First-principles data

Calculations on ordered Hg$_{0.4}$Zn$_{0.6}$S$_{0.4}$Te$_{0.6}$(0 1 0) surface (space group Imm2) (4.2 Å film) with HSE06 yield a conduction band minimum below the vacuum level of 3.29 eV.